First-principles data

We ran DFT-PBEsol on Sc2TiLaO6 [R3] and found that its magnetic moment is 0.1 Bohr magnetons per atom.